Compound; Space group; Case; Theory; Remark; Surface energy γ [J/m2]
fcc Ir; Fm3̄m, no. 225; (110) surface plane; DFT (r2SCAN); -; 3.10
Cu₂CdSiTeS₃; Cm, no. 8; (001) surface plane; DFT (r2SCAN); may be polar; 0.83